Compound & System & Theory & Remark & Result \\
\hline
gaseous ScCl2(SH) & name: dichloro(sulfanyl)scandium & ωB97M-V//ωB97X-D3(BJ) & not checked against measurements & vertical ionization energy 10.26 eV; adiabatic ionization energy 9.62 eV; vertical electron affinity (VEA) 1.48 eV; adiabatic electron affinity Eea 1.78 eV; vertical detachment energy (VDE) of the anion 2.01 eV \\
gaseous GeFI2 & name: fluorodiiodogermyl radical & ωB97M-V//ωB97X-D3(BJ) & not checked against measurements & vertical ionization energy 8.90 eV; adiabatic ionization energy 8.11 eV; adiabatic electron affinity Eea 3.82 eV \\
gaseous YO(OH) & name: hydroxooxoyttrium & ωB97M-V//ωB97X-D3(BJ) & not checked against measurements & vertical ionization energy 8.59 eV; adiabatic ionization energy 7.98 eV; vertical electron affinity (VEA) 0.84 eV; adiabatic electron affinity Eea 0.92 eV; vertical detachment energy (VDE) of the anion 0.99 eV \\
gaseous ZnCl2(CO) & name: carbonyldichlorozinc & B2GP-PLYP-D3(BJ)//ωB97X-D3(BJ) & not checked against measurements & vertical ionization energy 11.16 eV; adiabatic ionization energy 10.58 eV; vertical electron affinity (VEA) 0.03 eV; adiabatic electron affinity Eea 1.34 eV; vertical detachment energy (VDE) of the anion 2.24 eV \\
gaseous SnMe2Et & name: ethyldimethyltin & CCSD(T)//ωB97X-D3(BJ) & not checked against measurements & vertical ionization energy 7.13 eV; adiabatic ionization energy 6.29 eV; vertical electron affinity (VEA) 1.00 eV; adiabatic electron affinity Eea 1.65 eV; vertical detachment energy (VDE) of the anion 2.04 eV \\
gaseous Si(NHSiMe3) & name: (trimethylsilylamido)silicon & r2SCAN-D4//ωB97X-D3(BJ) & not checked against measurements & vertical ionization energy 6.60 eV; adiabatic ionization energy 6.21 eV \\
gaseous IrClBr2 & name: dibromochloroiridium & PBE0-D3(BJ)//ωB97X-D3(BJ) & not checked against measurements & vertical ionization energy 9.25 eV; vertical electron affinity (VEA) 3.09 eV \\
gaseous TiCl3(OSiMe3) & name: trichloro(trimethylsiloxo)titanium & r2SCAN-D4//ωB97X-D3(BJ) & not checked against measurements & vertical ionization energy 9.95 eV; adiabatic ionization energy 9.39 eV; vertical electron affinity (VEA) 1.19 eV; adiabatic electron affinity Eea 1.90 eV; vertical detachment energy (VDE) of the anion 2.41 eV \\
gaseous SiHI & name: iodosilylene & PBE0-D3(BJ)//ωB97X-D3(BJ) & - & vertical ionization energy 8.85 eV; adiabatic ionization energy 8.64 eV \\
gaseous guan & name: the neutral radical of the N,N'-diisopropyl-2-dimethylamidoguanidinato ligand & PBE0-D3(BJ)//ωB97X-D3(BJ) & not checked against measurements & vertical ionization energy 7.97 eV; IP_ad (cation rearranges during geometry optimization) 5.48 eV; vertical electron affinity (VEA) 1.65 eV; vertical detachment energy (VDE) of the anion 2.07 eV \\
gaseous SeF2 & name: selenium difluoride & PBE0-D3(BJ)//ωB97X-D3(BJ) & not checked against measurements & vertical ionization energy 9.93 eV; adiabatic ionization energy 9.77 eV; vertical electron affinity (VEA) 0.30 eV; vertical detachment energy (VDE) of the anion 3.21 eV \\
gaseous MoH(CO)2 & name: dicarbonylhydridomolybdenum & CCSD(T)//ωB97X-D3(BJ) & not checked against measurements & vertical ionization energy 7.90 eV; vertical electron affinity (VEA) 1.44 eV \\
gaseous BCl2(NHtBu) & name: (tert-butylamino)dichloroborane & PBE0-D3(BJ)//ωB97X-D3(BJ) & - & vertical ionization energy 9.58 eV \\
gaseous Mo(C2Me2)(CO)4 & name: (2-butyne)tetracarbonylmolybdenum & ωB97M-V//ωB97X-D3(BJ) & not checked against measurements & vertical ionization energy 7.40 eV; adiabatic ionization energy 7.08 eV; vertical electron affinity (VEA) 0.42 eV; adiabatic electron affinity Eea 0.71 eV; vertical detachment energy (VDE) of the anion 1.56 eV \\
gaseous IrI & name: iridium monoiodide & PBE0-D3(BJ)//ωB97X-D3(BJ) & not checked against measurements & vertical ionization energy 8.44 eV \\
gaseous CrOCl & name: chlorooxochromium & CCSD(T)//ωB97X-D3(BJ) & not checked against measurements & vertical ionization energy 9.43 eV; vertical electron affinity (VEA) 1.56 eV; adiabatic electron affinity Eea 1.80 eV \\
gaseous Mn(CO)4 & name: tetracarbonylmanganese & PBE0-D3(BJ)//ωB97X-D3(BJ) & not checked against measurements; a ground state's spin is unsure & vertical ionization energy 7.46 eV; vertical electron affinity (VEA) 1.62 eV \\
gaseous TeBr2 & name: tellurium dibromide & ωB97M-V//ωB97X-D3(BJ) & not checked against measurements & vertical ionization energy 8.63 eV; adiabatic ionization energy 8.58 eV; vertical electron affinity (VEA) 1.09 eV; adiabatic electron affinity Eea 2.71 eV; vertical detachment energy (VDE) of the anion 3.77 eV \\
gaseous SiH2(OSiMe3) & name: dihydrido(trimethylsiloxo)silicon & B2GP-PLYP-D3(BJ)//ωB97X-D3(BJ) & not checked against measurements & vertical ionization energy 7.83 eV; adiabatic ionization energy 6.61 eV; vertical electron affinity (VEA) 0.45 eV; adiabatic electron affinity Eea 1.19 eV; vertical detachment energy (VDE) of the anion 1.98 eV \\
gaseous AgCl & name: silver monochloride & r2SCAN-D4//ωB97X-D3(BJ) & - & vertical ionization energy 9.96 eV \\
gaseous CoFCl & name: chlorofluorocobalt & r2SCAN-D4//ωB97X-D3(BJ) & not checked against measurements & vertical ionization energy 10.20 eV; adiabatic ionization energy 10.06 eV; vertical electron affinity (VEA) 2.41 eV; adiabatic electron affinity Eea 2.42 eV; vertical detachment energy (VDE) of the anion 2.54 eV \\
gaseous Ru(OMe)3 & name: trimethoxoruthenium & B2GP-PLYP-D3(BJ)//ωB97X-D3(BJ) & not checked against measurements & vertical ionization energy 7.64 eV; adiabatic ionization energy 7.36 eV; vertical electron affinity (VEA) 0.81 eV \\
gaseous Zr(OtBu)4 & name: tetrakis(tert-butoxo)zirconium & ωB97M-V//ωB97X-D3(BJ) & not checked against measurements & vertical ionization energy 9.26 eV; adiabatic ionization energy 8.50 eV \\
gaseous n-C6H14 & name: hexane & CCSD(T)//ωB97X-D3(BJ) & - & vertical ionization energy 10.99 eV; adiabatic ionization energy 9.97 eV \\
gaseous OsO3F2 & name: difluorotrioxoosmium & r2SCAN-D4//ωB97X-D3(BJ) & not checked against measurements; the double hybrid and the other functionals disagree & vertical ionization energy 13.20 eV; adiabatic ionization energy 11.95 eV; vertical detachment energy (VDE) of the anion 3.92 eV \\
gaseous ScCl3(C2H4) & name: trichloro(ethylene)scandium & CCSD(T)//ωB97X-D3(BJ) & not checked against measurements & vertical ionization energy 11.26 eV; IP_ad (cation rearranges during geometry optimization) 10.38 eV; vertical electron affinity (VEA) 0.90 eV; adiabatic electron affinity Eea 1.84 eV; vertical detachment energy (VDE) of the anion 2.59 eV \\
gaseous Hf(OEt) & name: ethoxohafnium & ωB97M-V//ωB97X-D3(BJ) & not checked against measurements; spin-contaminated & vertical ionization energy 6.20 eV \\
gaseous IrF & name: iridium monofluoride & r2SCAN-D4//ωB97X-D3(BJ) & not checked against measurements; includes a large, rough spin-orbit shift & vertical ionization energy 9.54 eV; adiabatic ionization energy 9.49 eV; vertical electron affinity (VEA) 1.62 eV; adiabatic electron affinity Eea 1.78 eV; vertical detachment energy (VDE) of the anion 2.12 eV \\
gaseous SiClBr & name: bromochlorosilylene & r2SCAN-D4//ωB97X-D3(BJ) & this method's mean absolute error is over its lab check's limit & vertical ionization energy 9.58 eV \\
gaseous SOBr & name: bromooxosulfur & ωB97M-V//ωB97X-D3(BJ) & not checked against measurements & vertical ionization energy 9.58 eV; adiabatic ionization energy 9.37 eV; vertical electron affinity (VEA) 1.64 eV \\
gaseous SF4Cl & name: chlorotetrafluorosulfur & B2GP-PLYP-D3(BJ)//ωB97X-D3(BJ) & not checked against measurements & vertical ionization energy 10.94 eV; vertical electron affinity (VEA) 3.06 eV; vertical detachment energy (VDE) of the anion 4.93 eV \\
gaseous BMe2(NH3) & name: amminedimethylboron & B2GP-PLYP-D3(BJ)//ωB97X-D3(BJ) & not checked against measurements & vertical ionization energy 5.43 eV; adiabatic ionization energy 4.51 eV \\